First-principles data

PET-OMAD, harmonic, on a structure that the potential relaxed and DFT didn't gives hexagonal SrCdBiH (space group P63mc) (element: Sr) an rms displacement of Sr along one axis at 298 K from a machine-learned potential of 0.132 Å.
PET-OMAD, harmonic, on a structure that the potential relaxed and DFT didn't gives trigonal SrCdSbH (space group P-3m1) (element: Sr) an rms displacement of Sr along one axis at 298 K from a machine-learned potential of 0.162 Å.